Calculated properties

Ni₃PdSiGe₃ (Pm, No. 6)
functional: DFT (LDA)
density of states within about 0.2 eV of the Fermi energy: 0.308 states/eV per atom

AuCu3-type lanthanum tristannide
functional: WC
average Fermi velocity: 6.221 10⁵ m/s

RuNbPb₂O₆ (P4/mmm, No. 123), -2.25% (001) biaxial strain
functional: DFT-PBE
density of states within about 0.2 eV of the Fermi energy: 0.254 states/eV per atom
near-EF spin polarization: -44.72 %
maximum site-projected spin moment: 0.826 μB
ΔE vs. the undeformed cell: 16.91 meV atom⁻¹
average in-plane stress (tensile positive): -9.213 GPa

rock-salt TiN (Fm-3m)
functional: RPBE
remark: without LO-TO splitting
highest optical phonon frequency at Γ: 487 cm-1